DFT results

1st TS of Sc-O scission in Sc<sub>2</sub>O<sub>3</sub> wet etching (etchant H<sub>3</sub>PO<sub>4</sub>, water solvent, cluster model ScCl<sub>2</sub>(H<sub>2</sub>O)-OSc(OH)<sub>2</sub>(H<sub>2</sub>O)), 3 further explicit waters, etchant at 1 mol/L, a path on which the metal first binds the new group; at this point: Sc-O forms by ωB97M-V/SMD//B3LYP-D4 => Sc–O(leaving group) Wiberg bond index 0.57, partial charge on the central Sc from IAO population analysis 1.23 e, leaving O atom charge (IAO) -0.81 e, WBI of the forming Sc–O bond 0.07
third transition state in the aqueous cleavage of the Sc-O bond of ScF<sub>2</sub>(H<sub>2</sub>O)-OSc(OH)<sub>2</sub>(H<sub>2</sub>O) (a cluster model of Sc<sub>2</sub>O<sub>3</sub>) by H<sub>2</sub>O<sub>2</sub>, with the O-O bond of H<sub>2</sub>O<sub>2</sub> kept intact, 3 further explicit waters, etchant at 1 mol/L, a path on which the metal first binds the new group; at this point: H transfer by ωB97M-V/SMD//B3LYP-D4 => Sc–O(leaving group) Wiberg bond index 0.46, partial charge on the central Sc from IAO population analysis 1.42 e, leaving O atom charge (IAO) -0.82 e
the second transition state in the aqueous cleavage of the Sc-O bond of Sc(OH)2(H2O)-OSc(OH)2(H2O) (a cluster model of Sc2O3) by HF2⁻, 3 further explicit waters, etchant at 1 mol/L, a path on which the metal first binds the new group; at this point: Sc-F forms by ωB97M-V/SMD//B3LYP-D4 => Sc–O(leaving group) Wiberg bond index 0.47, WBI of the forming Sc–F bond 0.10
the first transition state in the aqueous cleavage of the Sc-O bond of Sc(OH)2(H2O)-OSi(OH)3 (a cluster model of a silicate of Sc) by HF, 3 further explicit waters, etchant at 1 mol/L, a path on which the metal first binds the new group; at this point: Sc-F forms by ωB97M-V/SMD//B3LYP-D4 => Sc–O(leaving group) Wiberg bond index 0.71, partial charge on the central Sc from IAO population analysis 1.41 e, leaving O atom charge (IAO) -0.99 e, WBI of the forming Sc–F bond 0.08